r2SCAN+rVV10 gives the (010) surface of Y2Ni2Sn [Immm] (5.6 Å film) a calculated E$_{gap}$ of 0.00 eV.